Simulation summary

According to r2SCAN+U+rVV10, LiTi2Cl6 [R3] (remark: the magnetic order is undecided) has a magnetic moment per atom of 0.00 μB/atom.

At the r2SCAN+rVV10 level, Na₂AuAs [Cmcm, orthorhombic] shows a D_calc of 6.01 g cm⁻³, an E_compound − E_competing phases of -76 meV/atom and a cohesive energy per atom of 2.84 eV/atom.

According to r²SCAN, CrFeB₃ [Cmcm, orthorhombic] has a largest site-resolved magnetic moment of 1.70 μB, a saturation magnetization of 0.00 T, an absolute DOS spin polarization at EF of 0.0 % and a magnetic energy difference ΔE = E_other − EFM (lowest-energy other order) of -15 meV per magnetic atom.

At the GGA-PBE level, K2Zn3S4 [Ibam] shows a mean atomic volume of 23.6 Å³/atom.

According to GGA-PBE, Ti₂Sn [P6₃/mmc, hexagonal] has a bulk modulus of 114 GPa.

At the r2SCAN+U level, CrB₃O₆ [P6₃/mmc, hexagonal] shows an E_form of -2.51 eV/atom.

At the r2SCAN+rVV10 level, Hg2MnTe3 [P3m1] shows a magnetic moment per atom of 0.00 μB/atom.

According to GGA-PBE, LaPt₂Si₂ [P4/nmm, tetragonal] (spin-paired calculation) has a bulk modulus of 142 GPa.